DFT results

LDA gives Mo$_{3}$Se$_{2}$Te$_{4}$ in #187 a computed lowest direct bandgap of 0.447 eV. LDA predicts that Co$_{3}$PO$_{8}$ in #166 (pressure: 20 GPa) has a D(E) averaged from about 0.4 eV below to about 0.4 eV above E$_{F}$ of 0.693 states/eV per atom, a spin polarization P close to the Fermi level of -54.03 % and a largest single-site spin moment (m$_{max}$) of 0.502 Bohr magnetons. HSE06 gives NbC in F-43m a computed energy band gap of 0.00 eV. As measured, NbC (phase not stated) has a band gap of 0 eV (a metal, no gap). TASK predicts that Hg$_{3}$AsI$_{3}$ in #6 has a reciprocal of the direction-averaged inverse hole effective mass of 0.143 m_e. rev-vdW-DF2+U gives Na$_{2}$ZnSiTe$_{4}$ in #82 (pressure: 2 GPa) an electron effective mass m* of 1.07 m_e. MACE-MPA-0 (machine-learned potential) gives La$_{3}$Te$_{2}$S$_{2}$ in #12 a ΔH$_{f}$ of -1.88 eV per atom. r²SCAN gives La2CuO4 in Cmce a longest La bond length in the first coordination shell of 2.736 angstrom. PET-OMAD-S (machine-learned potential) gives Cs$_{2}$GeCl$_{5}$Br in #107 (+3% strain applied along the [001] axis) an atomic volume of 30.7 Å^3/atom. HSE06 gives CuIn4 in Im-3m a ΔH$_{f}$ of 0.06 eV per atom. HSE06 predicts that Cd2MgSe2Te in P3m1 (remark: doubtful: it includes the strain energy of another functional's geometry) has a ΔH$_{f}$ of -0.86 eV per atom. HISS gives Ag$_{2}$CoGeSe$_{4}$ in #31 (spin-parallel state) a largest single-site spin moment (m$_{max}$) of 2.464 Bohr magnetons. rigid-ion Morse (force field) predicts that CaSr$_{4}$O$_{5}$ in #12 has an atomic volume of 16.3 Å^3/atom. PBEsol gives cesium hexabromotantalate(V) in #148 a ΔH$_{f}$ of -1.33 eV per atom. SCAN+rVV10 gives ScAg$_{5}$As in #123 (biaxially strained by +1% in the (001) plane) a D(E) averaged from about 0.2 eV below to about 0.2 eV above E$_{F}$ of 0.478 states/eV per atom. r²SCAN predicts that TlPbBr$_{3}$ in #62 has a unit cell dimension a of 8.451 angstrom, a lattice constant b of 4.609 angstrom, a c lattice constant of 17.39 angstrom, a mass per unit volume of 6.388 g/cc, an average nearest-neighbor distance ⟨d$_{NN}$⟩ of 3.098 angstrom and a shortest distance between lead and a neighbouring atom of 3.022 angstrom. HSEsol gives Pd$_{3}$Ni$_{3}$Ag$_{2}$AuSn$_{6}$ in #146 (biaxially strained by -2% in the (10-10) plane) an atomic volume of 17.1 Å^3/atom.